DFT results

Within r²SCAN+rVV10, TlHfTe2 (space group R-3m) is found to have a degree of current spin polarization (negative when minority-spin dominated) of 0.00 %, a root-mean-square Fermi speed ⟨v_F²⟩^(1/2) of 4.56 10⁵ m/s, a lowest Drude plasma frequency in any crystal direction of 1.55 eV, a ρλ product of 19.8 10⁻¹⁶ Ω m², a ρλ figure of merit along the optimum axis of 14.1 10⁻¹⁶ Ω m² and a ρ_0λ along the worst transport axis of 99.3 10⁻¹⁶ Ω m². monoclinic Cu2HgSnTeS3 (space group Cm) was studied in HSE, where its computed band gap equals 0.54 eV. Within r²SCAN, tetragonal HgTl5Te2(001) (space group I4/mcm) is found to have an E_vac − E_F of 3.24 eV. Within r²SCAN+rVV10, from the optical spectrum, tetragonal Ta8Tc (space group I4/mmm) is found to have a Drude plasma frequency of 6.23 eV.